potassium europium beryllium fluoride KEuBeF6 [P21/m]
functional: r2SCAN shifted to the HSE06 gap
refractive index for 589 nm light polarised at an angle of 56° to the a-axis: 1.41
refractive index (589 nm, 33° from c): 1.42
refractive index nb at 589 nm: 1.43